DFT results

[MACE-MPA-0 (machine-learned potential)] orthorhombic Ni2MnFe3B6 (Amm2) (remark: without LO-TO splitting): top optical phonon = 715 cm-1